First-principles data

O-covered Ir(111) (0.25 ML, fcc sites, 2×2), surface Ir atom (bonded to H and 9 Ir; 1.2 Å below the adsorbate-free surface's top heavy atom) beside reacted pyridine (split into C5H4N (on Ir and O) and H (on Ir)), coverage 0.98 × 10¹⁴ cm⁻²
functional: r²SCAN on r²SCAN+rVV10 geometries
remark: other products may be lower
ground-state QTAIM charge of Ir: 0.01 e
Bader charge of Ir with the core hole (hole charge included): -0.19 e